First-principles data

When the reaction La-O + CH3OH → La-OCH3 + H-O of one molecule with one La-O bond in amorphous LaAlO3 (at one 2.33 Å bond picked as typical, with the attacked La bonded to 7 O, and the leaving O to 1 Al and 2 La at angles of 98° and 131° to the bond, with the molecule beside it, before it reacts) is calculated with r2SCAN+rVV10 (remark: a learned potential made the glass; other bonds change too), the QTAIM charge of the attacked La center is 2.16 e, the atoms-in-molecules (AIM) net charge of the leaving oxygen is -1.50 e, the QTAIM charge of the molecule's O atom is -1.30 e and the QTAIM charge of the transferred H atom is 0.63 e.